r²SCAN molecular dynamics run on Si0.5Ge0.5(100), with OH on each dimer's Si and H on its Ge, on alternate sides of the row, recoil ejection of OH from the surface, single trajectory, recoil energy 5.792 eV, whole OH group kicked along the outward surface normal, 1 O–Si bond to the surface, group's O atom 0.57 Å below the topmost atom, 1.22 nm² cell, 0 K finished: change in OH height from 0 to 6.97 fs = 0.53 angstrom, change in OH height from 0 to 15.38 fs = 1.04 angstrom, change in OH height from 0 to 25.88 fs = 1.52 angstrom, change in OH height from 0 to 40.88 fs = 2.03 angstrom, change in OH height from 0 to 58.88 fs = 2.51 angstrom
r²SCAN molecular dynamics run on rearranged form of amorphous InGaZnO4 with OH, recoil ejection of OH from the surface, single trajectory, recoil energy 5.413 eV, whole OH group kicked along the outward surface normal, 1 O–Ga bond to the surface, group's O atom 1.33 Å below the topmost atom, 1.16 nm² cell, 0 K (remark: a learned potential made the glass) finished: change in OH height from 0 to 7.06 fs = 0.54 angstrom, change in OH height from 0 to 15.08 fs = 1.06 angstrom, change in OH height from 0 to 24.05 fs = 1.53 angstrom, change in OH height from 0 to 36.05 fs = 2.02 angstrom, change in OH height from 0 to 51.05 fs = 2.52 angstrom, change in OH height from 0 to 69.05 fs = 3.00 angstrom